Calculated properties

MACE-MPA-0 (machine-learned potential) gives rhombohedral Co₄Mn (#166) a formation enthalpy of 0.05 eV atom⁻¹.
PBEsol gives monoclinic TaLaBa₂O₆ (#12) a formation enthalpy of -3.18 eV atom⁻¹.
PBE+D3(BJ) predicts that 1T-HfSe2 (P-3m1) has a formation enthalpy of -1.33 eV atom⁻¹.
PBE predicts that KNaTa2O6 (P4/mmm) has a formation enthalpy of -2.66 eV atom⁻¹.
PET-OMat-S (machine-learned potential) predicts that trigonal ZnPbSeTe (#156) has a formation enthalpy of -0.42 eV atom⁻¹.
LDA predicts that cubic BN (#216) has a formation enthalpy of -1.61 eV atom⁻¹. In experiments on it, the formation enthalpy is -266.8 kJ/mol (cubic (c-BN), 298 K, fluorine combustion calorimetry).
LDA predicts that ZrHfN2 (P4/mmm) has a formation enthalpy of -2.17 eV atom⁻¹.
PET-OMAD-S (machine-learned potential) gives WTiSSe3 (P3m1) (remark: doubtful: it includes the strain energy of another functional's geometry) a formation enthalpy of -0.86 eV atom⁻¹.
LAK gives MnRu2CoGe2 (P3m1) (remark: doubtful: it includes the strain energy of another functional's geometry) a formation enthalpy of -0.21 eV atom⁻¹.
PBE gives cubic GaLa₃Br₃ (#221) a formation enthalpy of -1.48 eV atom⁻¹.
PBEsol gives monoclinic GaAgTeSe (#6) a formation enthalpy of -0.18 eV atom⁻¹.
PET-OMat-S (machine-learned potential) predicts that Pd2Ag3 (P4/mmm) has a formation enthalpy of -0.03 eV atom⁻¹.